First-principles data

[RPBE] θ-tantalum mononitride [P-6m2, No. 187], Vac_{Ta}-Mo_{Ta} pair, at the energy minimum of the migration path (remark: not checked against measurements): solute local moment = 0.0 μ_B, change in total magnetic moment due to the defect = 0.5 μ_B